Simulation summary

- monoclinic Sn<sub>3</sub>S<sub>2</sub>Se<sub>4</sub> (space group C2/m): PBE+D3(BJ) formation enthalpy -0.42 eV/atom
- trigonal In<sub>5</sub>GaN<sub>6</sub> (space group P3m1): AM05 (remark: doubtful: it includes the strain energy of another functional's geometry) formation enthalpy -0.13 eV/atom
- monoclinic GaAl<sub>2</sub>N<sub>3</sub> (space group Cm), Cm-ordered, unlike-pair fraction 50%: PBEsol+D3 (remark: doubtful: it includes the strain energy of another functional's geometry) formation enthalpy -1.42 eV/atom
- rhombohedral ordered TiS<sub>1.75</sub>Se<sub>0.25</sub> (space group R3m): PET-OMAD-S (machine-learned potential) formation enthalpy -1.32 eV/atom
- trigonal ordered PtS<sub>0.5</sub>Se<sub>0.25</sub>Te<sub>1.25</sub> (space group P3m1): DFT (LDA) formation enthalpy 0.00 eV/atom
- orthorhombic LuVHg (space group Fmm2): DFT (PBEsol) formation enthalpy 0.01 eV/atom
- monoclinic Mn<sub>2</sub>AlSb (space group P2<sub>1</sub>): DFT (PBE) formation enthalpy -0.02 eV/atom
- rhombohedral ordered In<sub>0.8</sub>Al<sub>0.2</sub>As (space group R3m): PET-OMAD-S (machine-learned potential) formation enthalpy -0.23 eV/atom